Calculated properties

At the DFT-r2SCAN level, ZrTi₃Au₄ intermetallic in P4mm shows a cell volume per atom of 18 A^3/atom. According to DFT-r2SCAN, the barium gallium aluminum hydride BaGaAlH₂ in P3m1 has a cell volume per atom of 18 A^3/atom.